DFT results

r2SCANh run on MgCdGe2P4 in #82 finished: magnetic moment per atom = 0.00 μ_B/atom
r2SCAN+U run on Ni11V6O26 in P-1 (remark: the magnetic order is undecided) finished: magnetic moment per atom = 0.05 μ_B/atom
r²SCAN run on Fe8Ir in I4/mmm finished: magnetic moment per atom = 2.50 μ_B/atom
r2SCAN+rVV10 run on Mg3ZnO4 in I4/mmm finished: magnetic moment per atom = 0.00 μ_B/atom
r²SCAN run on double perovskite Ca2MgWO6 finished: magnetic moment per atom = 0.00 μ_B/atom
r²SCAN run on La3PtSi2 in Pnma (remark: the magnetic order is undecided) finished: magnetic moment per atom = 0.14 μ_B/atom
HSE06 run on Ca2Cd3Se4S in #119 finished: magnetic moment per atom = 0.00 μ_B/atom
r2SCAN0 run on SrAl2O4 in #4 finished: magnetic moment per atom = 0.00 μ_B/atom
r²SCAN run on HoFeCo in Imma (remark: 4f moments left out) finished: magnetic moment per atom = 1.05 μ_B/atom
r²SCAN run on HoNiGe3 in #65 (remark: 4f moments left out) finished: magnetic moment per atom = 0.00 μ_B/atom
r²SCAN run on ordered IrSn0.5Si0.5 in #59 finished: magnetic moment per atom = 0.00 μ_B/atom
r2SCAN+rVV10 run on Na3AlAs2 in #72 finished: magnetic moment per atom = 0.00 μ_B/atom
optB86b-vdW run on Sr2RhGa in #160 finished: magnetic moment per atom = 0.00 μ_B/atom
r²SCAN run on Ag2B2TeS3 in C2 finished: magnetic moment per atom = 0.00 μ_B/atom
r²SCAN run on TiAlGe in #141 finished: magnetic moment per atom = 0.00 μ_B/atom
r²SCAN run on AuInSe2 in #121 finished: magnetic moment per atom = 0.00 μ_B/atom
HSE06 run on SrTi2Nb2O6 in #123 finished: magnetic moment per atom = 0.00 μ_B/atom
PBE0 run on wakefieldite (YVO4) finished: magnetic moment per atom = 0.00 μ_B/atom
r2SCAN+U run on huntite-type LaFe3(BO3)4 finished: magnetic moment per atom = 0.00 μ_B/atom
HSE06 run on HfSnO4 in #13 finished: magnetic moment per atom = 0.00 μ_B/atom
r²SCAN run on Rb2TeF7 in #15 finished: magnetic moment per atom = 0.00 μ_B/atom
r²SCAN run on La2ZnPdO6 in #14 finished: magnetic moment per atom = 0.00 μ_B/atom
r2SCAN+rVV10 run on Tm13In2 in #2 (remark: 4f moments left out; the magnetic order is undecided) finished: magnetic moment per atom = 0.00 μ_B/atom
r2SCAN+rVV10 run on ordered Tl3Te1.5S0.5 in #12 finished: magnetic moment per atom = 0.00 μ_B/atom